Computed values

low-density a-InGaZnO$_{4}$ model with ρ = 5.53 g·cm⁻³, Ga atom (bonded to 4 O at 1.80 to 1.89 Å) (the lower in coupling of 2 such), defect-free, quenched sample 5 by LAK on r2SCAN geometries (remark: such values missed their lab check; a learned potential made the glass) -> ⁷¹Ga quadrupole coupling constant (C_Q) 20.8 MHz